First-principles data

orthorhombic PtMo3B4 in Pmmm, no. 47, ε_[100] = +1%, uniaxial
functional: PBEsol
DOS within ~0.2 eV of EF: 0.480 states/eV per atom
E_strain: 0.796 meV/atom
σ (uniaxial, tension positive): 2.844 GPa

rhombohedral Mo2Cr4Ti in R-3m, no. 166
functional: r2SCAN
DOS within ~0.2 eV of EF: 0.519 states/eV per atom

trigonal AlSbSe2Te in P3m1, no. 156
functional: r2SCAN+D3(BJ)
DOS within ~0.2 eV of EF: 0.031 states/eV per atom
Hill shear modulus: 19.06 GPa
modulus of elasticity (Hill average): 49.01 GPa
single-crystal elastic constant C11: 87.69 GPa
single-crystal elastic constant C12: 35.36 GPa
single-crystal elastic constant C13: 15.51 GPa

tetragonal Pt3Nb2 in I4/mmm, no. 139
functional: optB88-vdW
DOS within ~0.2 eV of EF: 0.625 states/eV per atom

V5Ru in P4/mmm
functional: LDA
DOS within ~0.2 eV of EF: 0.929 states/eV per atom

trigonal Sn2Co4Mo3 in P-3m1, no. 164, sheared by +2.25% between the [1-100] and [0001] axes
functional: HSE06
DOS within ~0.2 eV of EF: 0.380 states/eV per atom
spin polarization near the Fermi level: 32.61 %
largest local spin magnetic moment μ_spin: 1.857 μ_B
E_strain: 1.767 meV/atom
shearing stress: 1.738 GPa

tetragonal Pd8Te in I4/mmm, no. 139
functional: r2SCAN
DOS within ~0.2 eV of EF: 1.008 states/eV per atom

tetragonal Cu3Co4 in I4/mmm, no. 139, ε_[100] = -3%, uniaxial
functional: HSE06
remark: doubtful: the cells may be in different spin or electronic states, so their differences needn't come from the stated change
DOS within ~0.2 eV of EF: 0.264 states/eV per atom
spin polarization near the Fermi level: -28.65 %
largest local spin magnetic moment μ_spin: 2.049 μ_B

orthorhombic In2Au5Co in Pmm2, no. 25
functional: PBEsol
DOS within ~0.2 eV of EF: 0.686 states/eV per atom
spin polarization near the Fermi level: -49.45 %
largest local spin magnetic moment μ_spin: 1.400 μ_B

TaPt2Se3Te3 in Cm, at 4 GPa
functional: LDA
DOS within ~0.2 eV of EF: 0.501 states/eV per atom

tetragonal Ga4RhLaSi2 in P4/mmm, no. 123
functional: r2SCAN+SOC
DOS within ~0.2 eV of EF: 0.327 states/eV per atom

Co5In2Ni in R3m, +2% biaxial strain in the (10-10) plane
functional: HISS
remark: doubtful: the cells may be in different spin or electronic states, so their differences needn't come from the stated change
DOS within ~0.2 eV of EF: 0.192 states/eV per atom
spin polarization near the Fermi level: 6.97 %
largest local spin magnetic moment μ_spin: 2.364 μ_B